Simulation summary

[optB86b-vdW] WS2 (3 layers, stacking AbA/BaB/AbA), sites lettered from the bottom, anions in capitals (remark: not checked against measurements): VBM relative to the vacuum level above = -5.415 eV, conduction band minimum relative to the top vacuum level = -4.189 eV
[HSE06 on r2SCAN+rVV10 geometries] 5-layer stack of BN in Ab Bc Ab Bc Ca stacking, sites lettered from the bottom, anions in capitals (remark: not checked against measurements): E_v(K) vs. top-surface vacuum level = -6.395 eV, VBM weight on layer 1 from the bottom = 97 %, VBM weight on layer 2 from the bottom = 0.00 %, VBM weight on layer 3 from the bottom = 3 %, VBM weight on layer 4 from the bottom = 0.00 %, VBM weight on layer 5 from the bottom = 0.00 %
[rev-vdW-DF2 with spin-orbit coupling] antiparallel bilayer of WSe2 in AbA BaB stacking, sites lettered from the bottom, anions in capitals (remark: not checked against measurements): E_v(K) vs. top-surface vacuum level = -5.092 eV, VBM weight on layer 1 from the bottom = 50 %, VBM weight on layer 2 from the bottom = 50 %, vacuum-aligned CBM at fractional position 0.53 along Γ→K (top-side vacuum reference) = -3.951 eV, layer-projected weight of the conduction band minimum (CBM) on layer 1 from the bottom = 50 %, layer-projected weight of the conduction band minimum (CBM) on layer 2 from the bottom = 50 %
[optB86b-vdW] 5-layer MoS2 van der Waals homostructure with an AbA/BcB/CaC/AbA/BcB stacking pattern, sites lettered from the bottom, anions in capitals (remark: not checked against measurements): VBM relative to the vacuum level above = -5.590 eV, conduction band minimum relative to the top vacuum level = -4.659 eV